Simulation summary

compound, case, method, remark, distance of closest approach (at 3000 eV) [Å]
neutral C atom interacting with a neutral V atom in vacuum, "lowest-energy state found, zero impact parameter, as a function of c.m. collision energy", scalar-relativistic Hartree-Fock, not checked against measurements, 0.2012